DFT results

SiC [P63mc], stacking fault (1,2) on (0001), 4H polytype, Zhdanov numbers counted towards the Si face, repeated every 48 Å
functional: TASK on r²SCAN geometries
remark: not checked against measurements; a shift away from the gap comes only from the repetition
calculated band gap narrowing: -0.024 eV
valence band edge relative to the perfect crystal's: 0.009 eV
conduction band edge relative to the perfect crystal's: 0.033 eV